DFT results

## Mg3YLu3Co2 in Pm
r2SCAN meta-GGA results
formation energy per atom: -0.09 eV/atom

## MgZnGe2P4 in I-4
GGA-PBEsol results
formation energy per atom: -0.24 eV/atom

## K6ZnCdH10 in I-42m
GGA-PBEsol results
formation energy per atom: -0.22 eV/atom

## K2HOBr in P21/m
r²SCAN+D3(BJ)-ATM results
formation energy per atom: -1.74 eV/atom